{"compound": "Ge–GaAsP (P content 12.5%) heterointerface, pseudomorphic on GaAs(110)", "method": "HSE06 + spin-orbit coupling", "hole barrier from the first layer into the second [eV]": 0.618, "theoretical first layer's gap [eV]": 0.711, "theoretical second layer's gap [eV]": 1.39}
{"compound": "P-6m2 WC(10-11) on top of P6_3/mmc Hf(0001), coincidence cell 2", "method": "r2SCAN+rVV10", "work of separation [J/m²]": 4.79, "shortest distance across [Å]": 2.33, "contact potential [eV]": -0.442}